At the MACE-MPA-0 (machine-learned potential) level, Sn2SiGeO8 [Cmmm] shows a formation energy referenced to the Cmmm phases of SnGeO₄ and SnSiO₄ of -1.243 meV per atom. According to rigid-ion Morse (force field), Ti₂GeO₆ [C2, #5] has a bulk modulus of 55 GPa. According to GFN1-xTB (tight binding), SnGe₄CSi₁₄ [P1, #1] has an average volume per atom of 21 Å3/atom. At the DFT-PBEsol level, a film, in (110) orientation, of ordered CoGa₀.₅Al₀.₅ (~8 Å thick, outermost Al replaced by Zn) shows a DOS within ~0.2 eV of EF of 0.902 states/eV per atom, a spin polarisation of the electronic states near the Fermi level of -24.80 % and a maximum spin magnetic moment on a single atom of 0.296 μB. At the LAK level, the (010) surface of BaNCSCl [P2₁/m, #11] (9.3 Å slab) shows a theoretical band gap of 4.6 eV. According to DFT-PBE, the (11-20) surface of PbSnSSe [P3m1, #156] (6.2 Å slab) has a VBM depth below vacuum of 4.9 eV. At the DFT-r2SCAN level, a neutral O vacancy defect (site 2 of 4) in Hf₂SnSiO₈ [Cmm2, #35] (24 atoms per supercell) shows a mean radial displacement of the defect's first coordination shell (positive outward) of -0.108 Å and a maximum atomic displacement in the host lattice of 0.629 Å. At the DFT-PBE level, Ru₂IrCo [I4/mmm, #139] shows an average volume per atom of 13 Å3/atom. According to PBE+D3(BJ), In₆Te₃Se₂S [Cm, #8] has a me* of 0.16 m₀. At the DFT-PBE level, the (110) surface of bcc potassium metal (7.5 Å slab) shows a DOS within ~0.2 eV of EF of 0.892 states/eV per atom. At the DFT-PBE level, a Cl dopant on a S site in a sheet of hafnium disulphide (1 out of 24) shows an electron work function of 5.1 eV. According to DFT-PBEsol, a (10-10) film of ZnTe (about 7 Å thick) has a conduction band minimum below the vacuum level of 3.4 eV.